[r2SCAN meta-GGA] Y₃GeSe₂ (space group Immm, #71): shear modulus = 51 GPa, Young's modulus = 126 GPa
[Ziman's formula (on r2SCAN's electron-phonon coupling, with PBEsol's spin-orbit correction)] LuHfN2 (space group P4/mmm), spin-orbit: if heavy: rise of the phonon-limited resistivity with temperature at 300 K in r2SCAN, with any correction for spin-orbit coupling = 0.430 % per K
[r2SCAN with the gap of HSE06, with independent particles] Gd₅Zn₂As₃O₅ (space group P3m1, #156), gap: HSE06, wavelength: 248, period: 100, width: 30, height: 150: film's refractive index n at 248 nm = 2.66, film's extinction coefficient k at 248 nm = 1.68
[HSE06, on the structure from r2SCAN+U, of the electrons alone, at long wavelengths] V3MoO6 (space group R3): birefringence = 0.139, refractive index = 2.557
[r2SCAN meta-GGA] Zn₂Al₇Zr₂₁N₃₃ (space group Cm, #8): shear modulus = 135 GPa, Young's modulus = 336 GPa
[r2SCAN meta-GGA] Li₅SiSb₄ (space group P4/m, #83): bulk modulus = 44 GPa
[r2SCAN meta-GGA] Ca₂CrRe₂O₁₂(100) surface (space group Pbcn, #60), no spin: surface energy = 0.2 J/m²
[HSE06 hybrid DFT] LiSr2AlBi2H2 (space group P-4m2): volume = 23 Å³ per atom
[r2SCAN+U] MgTiTeO6 (space group P312): formation energy = -2.3 eV per atom
[r2SCAN meta-GGA] NbRu (space group P4/mmm, #123): density = 10.19 g/cm³, energy above competing phases = 94 meV/atom, cohesive energy = 6.58 eV/atom, states at Fermi level = 1.14 per eV per atom
[AMSET without the carriers' screening of phonons (r2SCAN's bands fitted to HSE06's, with spin-orbit coupling)] Sr3BN3 (space group P4/mmm), temperature: 900, bands: hse06, carriers: electrons, doping: 19: Seebeck coefficient with 10¹⁹ electrons per cm³ at 900 K by AMSET = -297 μV/K, peak power factor with electrons at 900 K by AMSET = 2.4 μW/(cm K²), peak power factor with electrons at 900 K by AMSET along the best axis = 3.5 μW/(cm K²), ratio of the best axis's peak power factor with electrons at 900 K by AMSET to the worst axis's at that doping = 1.9, peak figure of merit with electrons at 900 K for an assumed lattice = 0.18
[HSE06 hybrid DFT] PbCdTe2 (space group P-421m): calculated band gap = 0.6 eV
[r2SCAN meta-GGA] TiO2 (space group Fd-3m): density = 1.82 g/cm³, energy above competing phases = 137 meV/atom, cohesive energy = 6.64 eV/atom; vs observed: TiO2 (phase not stated): cohesive energy = 456 kcal/mol (total bonding energy per mole of formula units); TiO2 (rutile, P42/mnm): density = 4.26 g/cm³ (white pigment)
[r2SCAN meta-GGA] YAgO2 (space group P21/c): lattice thermal conductivity in its best direction at 300 K by the Boltzmann equation in r2SCAN = 4.35 W/(m K), ratio of the lattice thermal conductivity to the linear expansion at 300 K in r2SCAN = 0.58 MW/m
[r2SCAN meta-GGA] Mn₂HF₃ (space group P2₁/c, #14): volume = 12 Å³ per atom
[r2SCAN meta-GGA] Ba₂H₃I (space group P-3m1, #164): bulk modulus = 29 GPa
[DFT (PBEsol)] TbVB4 (space group Pbam): resistivity at 300 K of a square wire 8 nm wide = 58.5 μΩ cm
[r2SCAN meta-GGA] MnFeNi2B3 (space group Pnma): magnetic moment = 0.0 μB per atom
[r2SCAN+U] Pb2NiWO6 (space group Pnma): volume = 13 Å³ per atom
[r2SCAN+rVV10] Na₅Ca₂N (space group P-3m1, #164): shear modulus = 7 GPa, Young's modulus = 18 GPa
[r2SCAN meta-GGA] LiIn4Se5 (space group I4/m): energy above competing phases = 102 meV/atom, states at Fermi level = 0.28 per eV per atom
[r2SCAN+rVV10] Zn3Ge2Te5 (space group R3m): formation energy = -0.3 eV per atom
[r2SCAN meta-GGA] CdZnSb3As (space group P41): bulk modulus = 43 GPa
[r2SCAN meta-GGA] Ni₂MnS₃ (space group R3m, #160): largest atomic moment = 4.16 μB, magnetisation = 0.00 T, lead of parallel spins over the best other order = -64 meV per magnetic atom